[PBEsol] KNa2AuS2 (space group Pnnm): electron effective mass m* = 0.80 m_0
[r2SCAN] LiLaSe₂ (space group R3̄m, #166): electron effective mass m* = 0.51 m_0